DFT (PBE) run on thortveitite-type In2Ge2O7 (C2/m), Pb substituting for In, 1 in 6 finished: net spin moment of the cell = 0.926 μB, largest spin moment on one atom = 0.217 μB
rev-vdW-DF2 run on TiPbS2Se2 (P3m1), Sb-on-Pb substitution (SbPb), on 1 of 4 sublattice sites finished: substitution energy = -0.65 eV
TPSS run on MgZn3S3Se (Cm), (010) face, 9.7 Å slab finished: ionization energy = 6.12 eV
DFT (PBEsol) run on β-MnO2 (P42/mnm), neutral O vacancy, 24-atom cell, Mn-rich finished: formation energy = 0.42 eV
DFT (PBE) run on wolframite-type ScTaO4 (P2/c) finished: calculated band gap = 4.14 eV
DFT (PBEsol) run on InGa2Al2P5 (Imm2) finished: lowest optical phonon at the zone centre (negative if imaginary) = 62.85 cm⁻¹, mean electronic relative permittivity = 9.740, long-wavelength refractive index (mean over directions) = 3.121
r2SCAN+D3(BJ)-ATM run on NaLiCu2O4 (P-1) finished: hole mass (harmonic mean over directions) = 2.632 m_e, shear modulus (Hill average) = 45.60 GPa, Young's modulus (Hill average) = 115.9 GPa, highest zone-centre vibration of the computed cell = 679.1 cm⁻¹, energy of mixing from NaCuO2 and LiCuO2 in the C2/m structure = 23.06 meV/atom, Poisson's ratio (Hill average) = 0.270
PET-OMAD-S+D3(BJ) (machine-learned potential) run on ordered Mg0.5Zn0.5Cl2 (C2/m) finished: volume = 20.4 Å³/atom
DFT (r2SCAN) run on anti-Ruddlesden–Popper Ca4Bi2O, (100) face, 7.1 Å slab finished: work function = 3.50 eV
DFT (r2SCAN) run on Hf2Zr2Se3STe4, freestanding sheet finished: electron affinity = 4.99 eV
PET-OMat-S (machine-learned potential) run on Cu3TaSe3S (R3m) finished: volume = 22.7 Å³/atom
DFT (PBE) run on TiNbB2 (Amm2), (010) face, 8.2 Å slab finished: density of states within about 0.2 eV of the Fermi level = 0.734 states/eV per atom
PET-OMAD-S (machine-learned potential) run on Li3NbS4 (P-43m) finished: volume = 27.3 Å³/atom
PET-OMat-S (machine-learned potential) run on Zn2SnGeN4 (Pc), neutral N vacancy (site 1 of 4), 32-atom cell, from the pure elements finished: formation energy = 1.55 eV
DFT (LDA) run on CoMnAs2 (Pmn21), (100) face, 6.9 Å slab (remark: doubtful: it includes the strain energy of another functional's geometry) finished: surface energy = 1.81 J/m2
DFT (PBE) run on Ta2O5 (Cmmm) finished: formation energy = -2.85 eV/atom; vs experiment: Ta2O5 (phase not stated): formation enthalpy -2050 kJ/mol (293 K)
DFT (PBE) run on Ta3B2 (P4/mbm), (100) surface, 12.4 Å film finished: density of states within about 0.2 eV of the Fermi level = 0.493 states/eV per atom
DFT (r2SCAN) run on Ba2H3NSe6 (P-62m) finished: lattice constant a = 8.617 Å, lattice constant c = 4.603 Å, density = 4.295 g/cm³, mean distance to the nearest neighbour = 1.913 Å, mean distance from Ba to its 15 nearest neighbours = 3.566 Å
PW91 run on HfZr2TiN2 (Amm2), neutral Hf-site vacancy (VHf), supercell size: 24 atoms, reference: pure elements (remark: doubtful: it includes the strain energy of another functional's geometry) finished: formation energy = 3.23 eV
HSEsol run on Mg3O2Se (P-3m1), (11-20) surface, 9.9 Å film finished: calculated band gap = 0.62 eV
DFT (LDA) run on RuCoAl2 (P4/mmm), (110) surface, 8.2 Å film finished: work function = 5.05 eV
DFT (PBEsol) run on ordered Ga0.5Al0.5N (P3m1), (11-20) face, 4.7 Å slab finished: ionization energy = 5.51 eV
DFT (PBEsol) run on MgPb (Pmma), (100) face, 13.3 Å slab finished: surface energy = 0.47 J/m2
r2SCAN+D3(BJ)-ATM run on ZrO2 (Pca21), F substituting for O (3-fold site), 1 in 16 (remark: doubtful: it includes the strain energy of another functional's geometry) finished: substitution energy = 1.32 eV
DFT (PBEsol) run on wolframite InTaO4, neutral Ta-on-In antisite (TaIn), supercell size: 24 atoms, reference: pure elements finished: formation energy = -0.62 eV
PBE0@PBE run on CsCl-type CsI (Pm-3m), (110) surface, 9.6 Å film finished: ionization energy = 5.98 eV; vs experiment: CsI (Pm-3m): ionisation energy 6.45 eV (photoelectric threshold)
MACE-MPA-0 (machine-learned potential) run on In2ScGa3N6 (Cm) finished: shear modulus (Hill average) = 59.55 GPa, Young's modulus (Hill average) = 153.7 GPa, highest zone-centre vibration of the computed cell = 639.2 cm⁻¹, Poisson's ratio (Hill average) = 0.290, longitudinal speed of sound in a polycrystal = 5.899 km/s, transverse speed of sound in a polycrystal = 3.206 km/s
DFT (PBE) run on cuprite Cu2O finished: calculated widest gap near the Fermi level = 0.596 eV, calculated gap between filled and empty levels = 0.596 eV; vs experiment: band gap 2.1 eV (298 K)
DFT (PBE) run on InGaAlSb3 (Imm2), (100) face, 8.9 Å slab finished: electron affinity = 3.96 eV
DFT (PBEsol) run on SnGePAs (Cm), neutral Sn-on-P antisite, 36-atom cell, from the pure elements finished: formation energy = 0.37 eV
DFT (PBE) run on IrPtGe2 (Pmc21) finished: density of states within about 0.2 eV of the Fermi level = 0.164 states/eV per atom
DFT (LDA) run on dhcp Al (P63/mmc), (0001) surface, 4.7 Å film finished: work function = 4.63 eV; vs experiment: Al (α-Al, fcc, Fm-3m): work function 4.28 eV